Simulation summary

* NaSn2SbCl8 (space group P2/m): r²SCAN+rVV10 mean Bader charge (Na) 0.89 e, mean Bader charge (Sn) 1.36 e, mean Bader charge (Sb) 1.71 e, mean Bader charge (Cl) -0.67 e
* Zr3PdPtAuZn3 (space group No. 174): DFT (r2SCAN) volume 18 Å³ per atom
* sodium neptunium vanadium selenide (Na3Np2VSe6) (space group No. 12): DFT (r2SCAN) mean Bader charge (Na) 0.86 e, mean Bader charge (Np) 1.84 e, mean Bader charge (V) 1.31 e, mean Bader charge (Se) -1.26 e
* NiRu4Ir (space group Amm2), 193Ir Mössbauer spectrum: DFT (r2SCAN) isomer shift against Ir metal (Ir) 1.06 mm/s
* cobalt indium bromide (Co2InBr8) (space group No. 12): r²SCAN+U+rVV10 field gradient Vzz (Co) -3.59 ×10²¹ V/m², field gradient's asymmetry (Co) 0.95, quadrupole coupling size (Co) 36.5 MHz, highest NQR line (Co) 7.06 MHz, field gradient Vzz (In) 7.79 ×10²¹ V/m², field gradient's asymmetry (In) 0.30
* Ba2ZnF7 (space group C2/c): DFT (r2SCAN) volume 16 Å³ per atom
* barium yttrium manganese telluride (Ba2YMnTe5) (space group No. 36): r²SCAN+rVV10 electrons per atom (filled shells, Ba 5p) 6.0, band centre from the Fermi level (filled shells, Ba 5p) -12.86 eV, electrons per atom (filled shells, Y 4d) 1.9, electrons per atom (filled shells, Mn 3d) 5.4, band centre from the Fermi level (filled shells, Mn 3d) -3.07 eV, electrons per atom (filled shells, Te 5s) 1.8
* DyCo(CN)6·4H2O (space group No. 63): r²SCAN+rVV10 bulk over shear modulus 2.81, longitudinal sound speed 5.09 km/s, transverse sound speed 2.50 km/s, mean sound speed 2.81 km/s, Debye temperature 370 K, minimum lattice thermal conductivity 1.1 W/(m K)